Simulation summary

According to RPBE//rev-vdW-DF2, the MoF$_{6}$* + B* → MoF$_{5}$* + BF* step on the (111) surface of Mo (remark: this method puts whole depositions too far uphill) has a reaction energy (each species adsorbed separately) of -1.47 eV. At the r2SCAN+rVV10//rev-vdW-DF2 level, CH$_{2}$C(O)CHO(ads) → CH$_{2}$C(O)CO(ads) + H(ads) on the Cu(111) surface (remark: not checked against measurements) shows a reaction energy (each species adsorbed separately) of 0.45 eV.